formula; symmetry; system; functional; remark; result
Mn2MgCl6; C2/m; ultrathin sheet, number of layers: 2; r2SCAN meta-GGA; not the ground state; computed energy gap 2.98 eV
TlAg2AsS4; I222; (010) facet, 13.6 Å thick layer; HISS; doubtful: the cells may differ in a second way, such as a distortion that only some of them made, so their differences needn't come from the stated change; ionization energy 6.29 eV
Ta7MoSi4; C2; middle pair; DFT-LDA; -; DOS near EF (about ±0.4 eV) 0.641 states/eV per atom
ScInO; R-3m; (10-11) surface, 11.8 Å film; DFT (PBEsol); -; surface energy σ 0.85 J/m²
rhombohedral perovskite AlLaO3; -; point defect Zn_Al, 1 of 14 replaced; PBE0; -; "cell spin magnetic moment 1 μB; largest single-site spin moment (m_max) 0.103 μB"
In2Co; I4/mcm; -; DFT (PBEsol); -; DOS near EF (about ±0.4 eV) 0.714 states/eV per atom
InGeTe3; P21/m; -; MACE-MPA-0 (machine-learned potential); doubtful: it relaxed to a cell whose proportions differ from the given one's by over 8%; bulk modulus B 19 GPa
FrSeO2F; P21/m; (010) facet, 16.5 Å thick layer; sX-LDA; -; computed energy gap 4.83 eV
AlGeTe3; -; neutral Te vacancy in a sheet, 40-atom cell, from the pure elements; r2SCAN meta-GGA; -; E_form 1.03 eV
Zn2ScSbO6; R3; neutral point defect O_i, relative to the pure elements, supercell of 40 atoms; HSE06 hybrid DFT; doubtful: it includes the strain energy of another functional's geometry; E_form 2.15 eV
Sn2Ag3Ni3; Pmm2; neutral point defect Ni_Sn (site 2 of 2), periodic cell with 32 atoms; r2SCAN+rVV10; -; DOS near EF (about ±0.4 eV) 0.665 states/eV per atom
TiMnSb; P4/nmm; (100) surface, 8.1 Å film; DFT (PBEsol); -; "DOS near EF (about ±0.2 eV) 0.857 states/eV per atom; near-EF spin polarization -16.81 %; largest single-site spin moment (m_max) 1.612 μB"
Mo2W2Ta3P7; P3m1; point defect Ti_W (site 1 of 2), 1 of 6 replaced; r2SCAN+rVV10; -; substitution energy -1.86 eV
MgI2; P3m1; -; GW (G₀W₀@r2SCAN); -; computed energy gap 5.51 eV
LiRbGeF6; P312; -; r2SCAN+D3(BJ); -; formation enthalpy -2.99 eV per atom
CsAuTe; Pmma; -; PBEsol+D3(BJ); doubtful: it includes the strain energy of another functional's geometry; formation enthalpy -0.50 eV per atom
Ti2Hf2CN3; R3m; neutral point defect N_i, periodic cell with 32 atoms; DFT (PBEsol); -; DOS near EF (about ±0.4 eV) 0.313 states/eV per atom
Cr4GeC2As; P-6m2; -; DFT (PBEsol); -; V/N 10.9 Å³/atom
Al4RhRu3; P4/mmm; -; rev-vdW-DF2; -; DOS near EF (about ±0.2 eV) 0.604 states/eV per atom
Ni2PdB; Cmcm; -; r2SCAN meta-GGA; -; Debye temperature from elastic wave velocities 396.9 K
In3Al3P2As3Sb; Pmm2; -; LAK; -; hole effective mass mh* harmonically averaged over directions 0.316 mₑ
thortveitite-type In2Ge2O7; -; point defect Co_Ge, 1 of 8 replaced; r2SCAN meta-GGA; -; "cell spin magnetic moment 5 μB; largest single-site spin moment (m_max) 3.094 μB"
GaMnMoC; P-3m1; (11-20) facet, 4.4 Å thick layer; r2SCAN meta-GGA; -; "average nearest-neighbour interatomic distance 2.140 Å; film thickness measured between the outermost atomic centers 3.374 Å; shortest interatomic distance d_min 1.940 Å"
MnCu4Te4; I-42m; -; PET-OMat-S (machine-learned potential); -; min. optical phonon freq. at Γ (imag. as negative) 54.34 1/cm